First-principles data

ferroelectric o-phase (Pca21) Hf0.5Zr0.5O2 (001) layer between two grounded Mo (110) contacts, 8 cation planes thick, ordered alloy, bcc Mo strained to fit the film, abrupt single-domain model, polarization counted from cubic fluorite, with 1/2 O removed and 1/2 F added for each outermost cation at its top interface, polarized toward the top interface
functional: TASK on r2SCAN+rVV10 geometries
remark: the same calculation in HSE06 missed its lab check
φBn at the interface where P points from the electrode into the film: 1.97 eV
n-type Schottky barrier with polarisation pointing towards the interface: 1.86 eV
p-type SBH (polarization away from the interface): 3.36 eV
p-type Schottky barrier with polarisation pointing towards the interface: 3.48 eV

amorphous oxide with a metal composition of In:Ga:Zn = 1:3:6, In atom (neighbours O at 2.07, 2.10, 2.15, 2.19 and 2.31 Å; nearest metal Ga at 3.18 Å; 5.01 Å from the defect) at an O vacancy (charge +1; the missing O was bonded to 1 Ga and 3 Zn; nearest metals Ga at 1.8 Å, Zn at 1.9 Å, Zn at 2.3 Å, Zn at 2.7 Å and Zn at 3.0 Å)
functional: DFT-r2SCAN
remark: a learned potential made the glass; this form is never the stable one in HSE06
s-orbital spin population in the atom's PAW sphere: 0.002 electrons
spin-up minus spin-down p occupancy of the atom's PAW sphere: 0.001 electrons
atomic d spin population ρd within the PAW radius: 0.001 electrons

2H-Se2W, point defect Cu_i
functional: r2SCAN+rVV10
copper Bader net charge at a total defect charge of +1: 0.43 e
copper Bader net charge at a total defect charge of 0: 0.43 e

the Σ13 (320)[001] symmetric tilt grain boundary in CsCl-type RuAl
functional: RPBE
remark: not checked against measurements; may depend on the cell's size
ideal work of separation: 2.97 J m⁻²

substitutional chlorine impurity (Cl_O) in amorphous In-Ga-Zn-O of composition In:Ga:Zn = 3:2:1, oxygen position formerly bound to zinc (2.01 Å) and indium (2.04, 2.10 Å), electron chemical potential at the CBM, atomic references ½Cl2 and ½O2
functional: DD-PBE0
remark: a learned potential made the glass; not checked against measurements; one site in one model; the ion has left its site, so it's more like an interstitial near a neutral vacancy
formation energy at charge -1: 2.00 eV

beta-Ga2O3 (C2/m), Mn on Ga's site, charge +1, spin 3/2, on the Ga site with 6 O at a mean 2.00 Å, about Cs symmetry, nucleus: Ga with 6 O at 1.92 to 2.13 Å, 3.1 Å from the atom with the most spin, mean of 2 alike
functional: DFT-HSE06
remark: the isotropic part lacks core polarization
isotropic hf interaction constant a of ⁶⁹Ga: 11.1 MHz
dipolar hyperfine coupling T(⁶⁹Ga) (A∥ = A_iso + 2T): 1.00 MHz

low-density a-InGaZnO4 (ρ = 5.53 g/cm³), Ga atom (bonded to 4 O; 2.89 Å from the defect) at interstitial H (charge -1; as H on metal; nearest metals Ga at 1.7 Å, Ga at 2.0 Å, Zn at 2.9 Å, Ga at 2.9 Å and Ga at 3.4 Å)
functional: DFT-r2SCAN
remark: such values missed their lab check; a learned potential made the glass; usually not the lowest form at this charge; includes a lasting rearrangement of the glass
C_Q (e²qQ/h) of ⁷¹Ga: -9.3 MHz
quadrupolar asymmetry: 0.08

zinc blende InP (F-43m), point defect Li_In, -2 charge state, 1 × 10²⁰ defects per cm³, excluding phonon scattering by free carriers
functional: PBEsol (partly with r2SCAN force constants) + T-matrix and Boltzmann transport
remark: the same calculation in r2SCAN missed its lab check on dopants that give free carriers; the change in the bonds probably reaches beyond the atoms calculated
mean rate of pure mass-difference scattering of phonons by defects at 0.5 THz: 0.049 ns⁻¹
mean rate of pure mass-difference scattering of phonons by defects at 1 THz: 0.87 ns⁻¹
mean rate of pure mass-difference scattering of phonons by defects at 1.5 THz: 5.7 ns⁻¹
mean rate of pure mass-difference scattering of phonons by defects at 2 THz: 28 ns⁻¹
mean rate of pure mass-difference scattering of phonons by defects at 3 THz: 240 ns⁻¹

isolated neutral F–Cs diatomic system, lowest electronic state found, head-on collision, vs. center-of-mass energy
functional: scalar-relativistic Hartree-Fock
remark: not checked against measurements
classical turning point at 1 eV: 1.699 Å
classical turning point at 3 eV: 1.608 Å
classical turning point at 10 eV: 1.418 Å
classical turning point at 30 eV: 1.199 Å
classical turning point at 100 eV: 0.958 Å
classical turning point at 300 eV: 0.731 Å

gas-phase reaction Rh(EtCp)(C2H4)2 + NH3 → Rh(NH2)(C2H4)2 + EtCpH
functional: transition-state theory on r2SCAN-D4//PBE0-D3(BJ)
remark: not checked against measurements; the saddle lies below the separated products; the barrier from the reactants' complex may be much higher
log10 of the rate per molecule in s⁻¹ at a co-reactant partial pressure of 100 Pa and 200 °C: -13.7
log10 of the rate per molecule in s⁻¹ at a co-reactant partial pressure of 100 Pa and 300 °C: -10.9
log10 of the rate per molecule in s⁻¹ at a co-reactant partial pressure of 100 Pa and 400 °C: -8.9

Be–O bond in gas-phase BeO
functional: B2GP-PLYP-D3(BJ)//ωB97X-D3(BJ)
remark: not checked against measurements
bond dissociation energy D_0: 4.56 eV

isolated neutral H–Cd diatomic system, for the lowest state found, signed by the polarity of the cadmium end
functional: scalar-relativistic r2SCAN
net electric dipole at a pair distance of 0.25 Å: -0.21 D
net electric dipole at a pair distance of 0.3 Å: -0.21 D
net electric dipole at a pair distance of 0.35 Å: -0.20 D
net electric dipole at a pair distance of 0.4 Å: -0.20 D
net electric dipole at a pair distance of 0.45 Å: -0.21 D
net electric dipole at a pair distance of 0.5 Å: -0.23 D

gas-phase dissociation Hf(NMe2)(OH)3⁺ → Hf(OH)3 + NMe2⁺
functional: ωB97M-V//ωB97X-D3(BJ)
remark: not checked against measurements; a ground state's spin is unsure; the ion is taken intact, though it has a lower isomer
D(0 K): 5.37 eV

HO2 on α-cristobalite SiO2(101) with 4.9 single silanols per nm², undissociated, 0.61 molecules/nm²
functional: r2SCAN+rVV10
deformation energy of the substrate: 0.20 eV
adsorbate distortion energy: 0.03 eV
interaction energy between the deformed adsorbate and the deformed surface: -0.99 eV
Ec^nl contribution to E_ads: -0.10 eV
ΔZPE of adsorption: 0.07 eV
highest harmonic vibrational frequency of the adsorbate: 2981 cm^-1

bare β-Si3N4 (10-10) surface, surface N atom (bonded to 4 Si; 1.9 Å below the surface's top heavy atom; one of 3 alike)
functional: r2SCAN on r2SCAN+rVV10 geometries
Bader effective charge of nitrogen in the ground state: -2.29 e
Bader charge of N with the core hole (hole charge included): -1.75 e

the aqueous cleavage of the Ti-N bond of Ti(OOH)(OH)2-NHTi(OH)3 (a cluster model of titanium nitride in peroxide) by HO2⁻ (keeping its O-O bond), 3 further explicit waters, etchant at 1 mol/L, a path on which the metal first binds the new group
functional: r2SCAN-D4/SMD//B3LYP-D4
remark: this method missed its lab check; no saddle was found, so a constrained structure stands in for it; includes the metal's uptake of water; the metal may hold too few waters; forms with a further bridge, which can be much lower, were left out
first transition-state free energy referenced to the reactants at infinite separation (titanium–oxygen bond formation, 25 °C): -28.3 kJ mol⁻¹